{"compound": "Pbcn MgNb2O6(100) on P63/mmc MoSe2(0001)", "method": "r2SCAN+rVV10 with HSE06 band edges", "valence offset (film less substrate) [eV]": -0.94, "conduction offset (film less substrate) [eV]": 2.84}
{"compound": "Ga4GeO8(001) grown on TeO2(100)", "method": "r2SCAN+rVV10 with HSE06 band edges", "valence offset (film less substrate) [eV]": -2.81, "conduction offset (film less substrate) [eV]": -2.68}
{"compound": "Ag3Sb on SiGe(110)", "method": "r2SCAN with HSE06 band edges", "remark": "this method failed its lab check", "electron barrier [eV]": 0.85, "hole barrier [eV]": 0.19}
{"compound": "film of ThTe(110) on GaSb(110)", "method": "r2SCAN+rVV10 with HSE06 band edges", "remark": "this method failed a lab check: a barrier's change between two metals on one substrate", "electron barrier [eV]": 0.80, "hole barrier [eV]": -0.18}
{"compound": "junction between Ge0.9375Sn0.0625 and In0.375Ga0.625P, (110) orientation, at the in-plane lattice constant of Ge", "method": "HSE06+SOC", "hole barrier from the first layer into the second [eV]": 1.117, "calculated first layer's gap [eV]": 0.482, "calculated second layer's gap [eV]": 1.941}
{"compound": "junction between In0.0625Al0.25Ga0.6875N and GaN, (0001) orientation, at the in-plane lattice constant of GaN", "method": "HSE06+SOC", "remark": "this method failed a lab check: barrier for holes", "hole barrier from the first layer into the second [eV]": -0.144}
{"compound": "YTe/ZnO(0001) Schottky junction", "method": "r2SCAN with HSE06 band edges", "remark": "this method failed its lab check", "electron barrier [eV]": -0.31, "hole barrier [eV]": 2.81}
{"compound": "amorphous SiO2/largely crystalline HfO2 with an oxide layer of Mg, at 10.9×10¹⁴ cations/cm²", "method": "r2SCAN", "remark": "a learned potential made the glass; this method failed its lab check", "threshold shift [V]": -0.498, "added thickness [Å]": 2.233, "energy per cation from its crystalline oxide [eV]": 0.088}